First-principles data

ClF2Pu [No. 63]
functional: r2SCAN
hole mass along the b-axis: 19 mₑ
c-axis hole mass mh,c: 25 mₑ

BaF3 [No. 166]
functional: r2SCAN
hole effective mass in the ab plane: 15 mₑ
c-axis hole mass mh,c: 3.8 mₑ

Ca(HF2)2 [Fddd]
functional: r2SCAN
hole mass along the b-axis: 4.2 mₑ
a-axis hole effective mass: 7.0 mₑ
c-axis hole mass mh,c: 12 mₑ

B12Br12Cs2 [No. 148]
functional: r2SCAN+rVV10
hole effective mass in the ab plane: 17 mₑ
c-axis hole mass mh,c: 31 mₑ

AcCl2NaO [No. 129]
functional: r2SCAN
hole effective mass in the ab plane: 1.5 mₑ

KLiZnO2 [C2/m]
functional: r2SCAN
hole mass along the b-axis: 1.7 mₑ
effective hole mass mh parallel to [10−1]: 1.7 mₑ
hole eff. mass (19° from [101]): 8.4 mₑ

BiCaO3 [No. 146]
functional: r2SCAN
hole effective mass in the ab plane: 2.9 mₑ
c-axis hole mass mh,c: 2.1 mₑ

Ag2TiTeO6 [R3]
functional: r2SCAN
hole effective mass in the ab plane: 4.8 mₑ
c-axis hole mass mh,c: 1.8 mₑ